tetragonal Er1 H1 Pb1 (#129); r2SCAN+rVV10; volume: 19 Å³/atom
rhombohedral Al1 Co1 Fe6 (#166); r²SCAN; volume: 12 Å³/atom
hexagonal Fe6 Sc1 Sn6 (#191); r²SCAN; volume: 17 Å³/atom
tetragonal Ga1 N4 Ti8 (#87); r²SCAN; volume: 12 Å³/atom
orthorhombic Sn1 Ta1 Ti2 (#63); r²SCAN; volume: 18 Å³/atom
cubic rubidium telluride; r²SCAN; volume: 52 Å³/atom
Ba6Au3In (Amm2); r²SCAN; volume: 39 Å³/atom
tetragonal Co1 Ga3 Ge1 Y1 (#139); r²SCAN; volume: 17 Å³/atom
Ba2CrO5 (C2/m); r²SCAN; volume: 18 Å³/atom
tetragonal tristrontium aluminate (#139); r2SCAN+rVV10; volume: 13 Å³/atom
TiV2 (P-3m1); r²SCAN; volume: 15 Å³/atom
monoclinic ordered NaAlTe0.5S1.5 (#5); r²SCAN; volume: 25 Å³/atom
orthorhombic Er1 Ga2 Pd1 (#63); r²SCAN; volume: 18 Å³/atom
orthorhombic Cr1 In1 O3 (#62); r2SCAN+U; volume: 11 Å³/atom
hexagonal In1 Lu1 O3 (#185); r2SCANh; volume: 13 Å³/atom
monoclinic Ir1 La4 O7 (#12); r²SCAN; volume: 16 Å³/atom